{"compound": "Sc3Ir2Co", "space_group": "P-3m1", "method": "DFT (PBEsol)", "lowest zone-center optical phonon frequency (negative if imaginary) [1/cm]": 70.63}
{"compound": "Mo3NbTi2", "space_group": "C2", "system": "Cr-for-Mo substitution (CrMo) (next to 6 Mo, 4 Nb and 4 Ti), site fraction 1/12", "method": "DFT (r2SCAN)", "ΔE_sub [eV]": 0.8}
{"compound": "RhCu2", "space_group": "P-3m1", "system": "(0001) surface, 6.3 Å film", "method": "OFR2", "work function Φ [eV]": 5.0}
{"compound": "PdRh2", "space_group": "I4/mmm", "system": "Ni-for-Rh substitution (NiRh), site fraction 1/18", "method": "hybrid DFT (HSE06)", "electron spin polarization in an energy window around EF [%]": -50.78, "net spin magnetization integrated over the cell [μB]": 28.36, "maximum local spin moment [μB]": 1.471}
{"compound": "FeCoScGe2", "space_group": "I-4m2", "system": "Zn-for-Fe substitution (ZnFe), site fraction 1/5", "method": "hybrid DFT (HSE06)", "near-Fermi-level density of states (DOS, window half-width ≈ 0.4 eV) [states/eV per atom]": 0.363}
{"compound": "ordered RbAlSe1.5S0.5", "space_group": "P1", "method": "DFT (PBEsol)", "cell volume per atom [Å³/atom]": 30}
{"compound": "ordered Cu2SiTe2.5Se0.5", "space_group": "P1", "method": "hybrid DFT (HSE06)", "cell volume per atom [Å³/atom]": 25}
{"compound": "rhombohedral barium metatitanate", "system": "Lu-for-Ba substitution (LuBa), site fraction 1/9", "method": "DFT (r2SCAN)", "ΔE_sub [eV]": 0.2}
{"compound": "TlHgInBr3Cl3", "space_group": "P1", "method": "DFT (r2SCAN)", "directionally averaged hole effective mass (harmonic mean) [m_e]": 1.073, "arithmetic mean of the Voigt and Reuss shear moduli [GPa]": 4.69, "E_Hill [GPa]": 12.66, "E_mix (ref. TlHgInCl6 and TlHgInBr6, both P312) [meV per atom]": -4.726, "Poisson's ratio νH in the Hill approximation": 0.351, "aggregate shear-wave velocity VS [km s⁻¹]": 0.987}
{"compound": "Ga3PdNi2Mg3", "space_group": "P-6", "method": "DFT (PBEsol)", "theoretical band gap Eg [eV]": 0.0}
{"compound": "Au15Pt", "space_group": "P-6m2", "method": "WC", "remark": "doubtful: it includes the strain energy of another functional's geometry", "formation enthalpy [eV per atom]": 0.0}
{"compound": "Pd5Mo(10-10) slab", "space_group": "P-62m", "system": "16.5-Å-thick slab", "method": "PET-OMAD-S (machine-learned potential)", "specific surface energy [J m-2]": 1.9}